Computed values

substrate-free Hf0.5Zr0.5O2 film with a thickness of 6 cation layers, cut parallel to the (010) plane of the polar Pca21 crystal, polar axis c, Hf and Zr in alternate planes, with 2 NH3 taken up on each face per 27 Å² cell / one-shot HSE06 on r2SCAN+rVV10 orbitals and geometries (remark: not checked against measurements; sensitive to the arrangement of H; the k-mesh can miss a band edge) / mean electron affinity χ of the two faces, referenced to the bulk conduction band minimum -0.53 eV
a free-standing (001) film of 2 cation layers cut from tetragonal (P42/nmc) HfO2, indexed on a 3.6 × 3.6 × 5.2 Å cell, in-plane lattice relaxed, with areas as cut, bare, held to its symmetry / HSE06 on r2SCAN+rVV10 geometries (remark: not checked against measurements; keeps its phase only while its symmetry is held; the k-mesh can miss a band edge) / mean electron affinity χ of the two faces, referenced to the bulk conduction band minimum 2.60 eV
a free-standing (-111) film of 5 cation layers cut from monoclinic (P21/c) ZrO2, with 4 × (O added as a peroxide) on each face per 44 Å² cell / r2SCAN+rVV10 (remark: not checked against measurements; the k-mesh can miss a band edge) / mean electron affinity χ of the two faces, referenced to the bulk conduction band minimum 4.67 eV
a free-standing (001) film of 6 cation layers cut from brookite (Pbca) TiO2, indexed on a 9.2 × 5.4 × 5.1 Å cell, with 2 × (O replaced by 2 F) on each face per 50 Å² cell / one-shot HSE06 on r2SCAN+rVV10 orbitals and geometries (remark: not checked against measurements; one-shot gaps come out too wide in this compound; the k-mesh can miss a band edge) / χ (from bulk CBM, face with higher E_vac) 4.69 eV / electron affinity (EA) based on the bulk conduction band edge, on the side where the vacuum level is lower 4.43 eV